First-principles data

Calculations on PuPdTlSe$_3$ (space group Cmcm, #63) with r2SCAN+rVV10 yield a distance between the nearest palladium and selenium atoms of 2.51 Å, a distance between the nearest plutonium and selenium atoms of 2.79 Å and a distance between the nearest thallium and palladium atoms of 3.12 Å.
With r2SCAN meta-GGA, we obtain for B2 ZnLu (space group Pm$\bar{3}$m, #221) a number of 5d electrons per lutetium atom in filled states of 2.6, an E$_F$-referenced center of mass of the occupied Lu 5d partial DOS of -2.10 eV, a number of 4f electrons per lutetium atom in filled states of 14, an E$_F$-referenced center of mass of the occupied Lu 4f partial DOS of -5.19 eV, a number of 3d electrons per zinc atom in filled states of 9.9 and an E$_F$-referenced center of mass of the occupied Zn 3d partial DOS of -7.33 eV.
With r2SCAN meta-GGA, we obtain for Sn$_4$CuPd$_3$Y$_2$ (space group P$\bar{4}$m2, #115) a ρ$_{calc}$ of 8.07 g cm⁻³.
With r2SCAN+rVV10, we obtain for TaHSeS (space group R3m, #160) a distance between the nearest tantalum and hydrogen atoms of 1.95 Å, a distance between the nearest tantalum and sulfur atoms of 2.52 Å and a distance between the nearest hydrogen and selenium atoms of 2.59 Å.
With r2SCAN+rVV10, we obtain for MnZnTe$_2$ (space group P$\bar{4}$m2, #115) a second-order elastic constant C$_{11}$ of 72.7 GPa, a second-order elastic constant C$_{12}$ of 25.3 GPa, a second-order elastic constant C$_{13}$ of 39.9 GPa, a second-order elastic constant C$_{33}$ of 65.1 GPa, a second-order elastic constant C$_{44}$ of 22.1 GPa and a second-order elastic constant C$_{66}$ of 11.0 GPa.
With r2SCAN meta-GGA, we obtain for Ga$_3$Ni$_2$Ti$_3$ (space group P$\bar{6}$2m, #189) an intensity reflection coefficient at 450 nm of 55 %, an intensity reflection coefficient at 550 nm of 56 %, an intensity reflection coefficient at 633 nm of 57 % and an intensity reflection coefficient at 650 nm of 56 %.
With r2SCAN meta-GGA, we obtain for AgSrAs (space group P6$_3$/mmc, #194) an in-plane (ab) electron effective mass of 0.020 m₀ and a m$_e$* along c of 0.27 m₀.
Calculations on C$_{16}$H$_{32}$CuN$_{14}$O$_6$ (space group P$\bar{1}$, #2) with r2SCAN+rVV10 shifted to the HSE06 gap yield a direct absorption edge (α = 1 μm⁻¹) of 4.87 eV, a theoretical absorption threshold measured from the band-gap energy of 0.80 eV, a direct absorption edge (α = 10 μm⁻¹) of 5.58 eV, a coefficient of direct absorption for 589 nm light of 0.00 per μm and an ideal solar cell efficiency η (thickness L = 0.5 μm, direct absorption) of 0.0 %.
Calculations on CaKP$_3$O$_9$ (space group P$\bar{6}$c2, #188) with r2SCAN meta-GGA yield a bulk elastic modulus of 48 GPa.
With r2SCAN meta-GGA, we obtain for CuTmCaSe$_2$S (space group Cmcm, #63) a cell volume per atom of 21.6 A^3/atom.
With r2SCAN meta-GGA, we obtain for SnAuNd (space group P6$_3$/mmc, #194) a real part of the dielectric function at 633 nm of -3.3 and an imaginary part of the dielectric constant at a wavelength of 633 nm of 16.
With r2SCAN meta-GGA, we obtain for CuSc$_2$Ge$_2$ (space group P4/mbm, #127) a Cu quadrupolar coupling constant C$_Q$ (absolute value) of 7.64 MHz, a position of the highest-frequency peak in the copper NQR spectrum of 3.82 MHz, a principal EFG component V$_{zz}$ at the Ge site of -10.7 ×10²¹ V/m², an asymmetry parameter η of the Ge EFG tensor of 0.24, a Ge quadrupolar coupling constant C$_Q$ (absolute value) of 50.6 MHz and a position of the highest-frequency peak in the germanium NQR spectrum of 8.40 MHz.
With r2SCAN shifted to the HSE06 gap, we obtain for CaB$_4$S$_7$ (space group Pmn2$_1$, #31) a RI at 589 nm (along a) of 2.55, a n$_b$(589 nm) of 2.51 and a n$_c$(589 nm) of 2.54.
With r2SCAN meta-GGA, we obtain for MnCrYbP$_2$ (space group I$\bar{4}$m2, #119) a magnetization of 0.12 T and a spin polarisation P(E$_F$) of -76 %.
With r2SCAN meta-GGA, we obtain for Zr4NbNi5Sn5 (space group R3m) a ΔH$_f$ of -0.65 eV atom⁻¹.
With r2SCAN meta-GGA, we obtain for Ag$_5$Mg$_3$ (space group Cmmm, #65) a second-order elastic constant C$_{44}$ of 22.0 GPa, a second-order elastic constant C$_{55}$ of 52.4 GPa and a second-order elastic constant C$_{66}$ of 58.0 GPa.